Task: estimate the HSE06 on r2SCAN geometries result for a Ga atom (neighbours O at 1.89, 1.91, 1.93, 1.93 and 2.01 Å; nearest metal Ga at 2.87 Å; 3.29 Å from the defect) at an O vacancy holding one H (charge 0; as H on metal; the missing O was bonded to 3 Ga; nearest metals Ga at 1.8 Å, Ga at 1.9 Å, Ga at 2.2 Å, Ga at 3.3 Å and In at 3.9 Å) in amorphous indium gallium oxide with an atomic In:Ga ratio of 1:5 (remark: not checked against measurements; a learned potential made the glass; the structure isn't a minimum in HSE06; this method's Ga and In couplings were 30 to 70% too small in two measured radicals; the isotropic part lacks core polarization; this form is never the stable one in HSE06).
Answer: isotropic hyperfine parameter for ⁶⁹Ga 117 MHz, ⁶⁹Ga principal HFCC (smallest in magnitude) 112 MHz, ⁶⁹Ga HFC tensor principal value of intermediate magnitude 113 MHz and largest-magnitude principal value of the ⁶⁹Ga hyperfine tensor 125 MHz

Task: estimate the LAK on r2SCAN geometries result for a Ga atom (neighbours O at 1.82, 1.84, 1.88 and 1.89 Å; nearest metal In at 2.79 Å; 4.7 Å from the defect) at an O vacancy (charge +1; the missing O was bonded to 3 In and 1 Ga; nearest metals In at 2.0 Å, In at 2.3 Å, In at 2.5 Å, Ga at 2.7 Å and Zn at 3.5 Å) in a-InGaZnO4 at a low density of 4.75 g/cm³ (remark: not checked against measurements; a learned potential made the glass; the isotropic part lacks core polarization; this form is never the stable one in HSE06).
Answer: isotropic hyperfine parameter for ⁶⁹Ga 73.4 MHz, ⁶⁹Ga principal HFCC (smallest in magnitude) 69.8 MHz, ⁶⁹Ga HFC tensor principal value of intermediate magnitude 70.6 MHz and largest-magnitude principal value of the ⁶⁹Ga hyperfine tensor 79.9 MHz

Task: estimate the HSE06 on r2SCAN geometries result for a Ga atom (neighbours O at 1.90, 1.91 and 1.91 Å; H at 2.13 Å; nearest metal Ga at 2.96 Å; 1.97 Å from the defect) with the most spin in its sphere at an O vacancy holding one H (charge 0; as H on metal; the missing O was bonded to 3 Ga; nearest metals Ga at 1.8 Å, Ga at 2.0 Å, Ga at 2.2 Å, Ga at 3.2 Å and Ga at 3.3 Å) in glassy Ga2O3 (remark: not checked against measurements; a learned potential made the glass; this method's Ga and In couplings were 30 to 70% too small in two measured radicals; the isotropic part lacks core polarization; this form is never the stable one in HSE06).
Answer: isotropic hyperfine parameter for ⁶⁹Ga 4727 MHz, ⁶⁹Ga principal HFCC (smallest in magnitude) 4653 MHz, ⁶⁹Ga HFC tensor principal value of intermediate magnitude 4653 MHz and largest-magnitude principal value of the ⁶⁹Ga hyperfine tensor 4876 MHz

Q: What does HSE06 on r2SCAN geometries give for a Ga atom (neighbours O at 1.81, 1.87 and 1.93 Å; nearest metal Zn at 3.01 Å; 1.92 Å from the defect) with the most spin in its sphere at an O vacancy (charge +1; the missing O was bonded to 2 Ga and 1 Zn; nearest metals Zn at 1.9 Å, Ga at 1.9 Å, Ga at 2.5 Å, Ga at 3.1 Å and Ga at 3.2 Å) in amorphous gallium zinc oxide with an atomic Ga:Zn ratio of 2:1 (remark: not checked against measurements; a learned potential made the glass; this method's Ga and In couplings were 30 to 70% too small in two measured radicals; the isotropic part lacks core polarization; this form is never the stable one in HSE06)?
A: The isotropic hyperfine parameter for ⁶⁹Ga is 1828 MHz, the ⁶⁹Ga principal HFCC (smallest in magnitude) is 1762 MHz, the ⁶⁹Ga HFC tensor principal value of intermediate magnitude is 1765 MHz and the largest-magnitude principal value of the ⁶⁹Ga hyperfine tensor is 1958 MHz.

Q: What does HSE06 on r2SCAN geometries give for a Ga atom (neighbours O at 1.88, 1.90 and 1.90 Å; nearest metal Ga at 2.83 Å; 1.98 Å from the defect) with the most spin in its sphere at an O vacancy (charge +1; the missing O was bonded to 3 Ga; nearest metals Ga at 2.0 Å, Ga at 2.4 Å, Ga at 2.5 Å, Ga at 3.1 Å and Zn at 3.5 Å) in amorphous gallium zinc oxide with an atomic Ga:Zn ratio of 5:1 (remark: not checked against measurements; a learned potential made the glass; this method's Ga and In couplings were 30 to 70% too small in two measured radicals; the isotropic part lacks core polarization; this form is never the stable one in HSE06)?
A: The isotropic hyperfine parameter for ⁶⁹Ga is 3936 MHz, the ⁶⁹Ga principal HFCC (smallest in magnitude) is 3853 MHz, the ⁶⁹Ga HFC tensor principal value of intermediate magnitude is 3855 MHz and the largest-magnitude principal value of the ⁶⁹Ga hyperfine tensor is 4101 MHz.

Task: estimate the LAK on r2SCAN geometries result for a Ga atom (neighbours O at 1.79, 1.83 and 1.85 Å; H at 1.70 Å; nearest metal Ga at 3.00 Å; 1.7 Å from the defect) at an O vacancy holding one H (charge 0; as H on metal; the missing O was bonded to 2 Ga and 1 Zn; nearest metals Ga at 1.6 Å, Ga at 1.9 Å, Zn at 2.5 Å, Zn at 3.0 Å and Zn at 3.3 Å) in amorphous gallium zinc oxide with an atomic Ga:Zn ratio of 1:1 (remark: not checked against measurements; a learned potential made the glass; the isotropic part lacks core polarization; this form is never the stable one in HSE06).
Answer: isotropic hyperfine parameter for ⁶⁹Ga 193 MHz, ⁶⁹Ga principal HFCC (smallest in magnitude) 174 MHz, ⁶⁹Ga HFC tensor principal value of intermediate magnitude 174 MHz and largest-magnitude principal value of the ⁶⁹Ga hyperfine tensor 232 MHz

Task: estimate the LAK on r2SCAN geometries result for a Ga atom (neighbours O at 1.83, 1.83, 1.85 and 1.90 Å; nearest metal Ga at 2.98 Å; 3.55 Å from the defect) at interstitial H (charge 0; as H on metal; nearest metals Zn at 1.7 Å, Zn at 1.9 Å, Zn at 2.7 Å, In at 2.8 Å and Zn at 2.8 Å) in amorphous In-Ga-Zn oxide (In:Ga:Zn = 1:3:2) (remark: a learned potential made the glass; the isotropic part lacks core polarization; this form is never the stable one in HSE06).
Answer: isotropic hyperfine parameter for ⁶⁹Ga -21.1 MHz, ⁶⁹Ga principal HFCC (smallest in magnitude) -19.3 MHz, ⁶⁹Ga HFC tensor principal value of intermediate magnitude -21.5 MHz and largest-magnitude principal value of the ⁶⁹Ga hyperfine tensor -22.4 MHz